Calculated properties

At the vdW-DF-cx level, CsMnSe2 (I-4m2) shows an electronic DOS in a window of about ±0.2 eV centered on the Fermi energy of 0.559 states/eV per atom, an avg. Fermi velocity vF of 2.643 10⁵ m/s, a spin polarization ratio near the Fermi energy of 100 % and a largest atomic spin magnetic moment of 3.778 Bohr magnetons.
According to LDA, Sr2Fe2OS2Cl2 (I4/mmm) has a magnetic moment per atom of 0.88 μB/atom.
According to r2SCAN, ordered Sn0.4Si0.4Ge0.2 (R3m) (ε = -2.4% along [0001], all other strain components zero) has an electronic DOS in a window of about ±0.2 eV centered on the Fermi energy of 0.030 states/eV per atom, an E_strain of 6.794 meV/atom and a uniaxial stress (+ tensile, − compressive) of -3.503 GPa.
According to HSE06, HfZrTi2N4 (Pmmm) has a computed band gap Eg of 0.00 eV.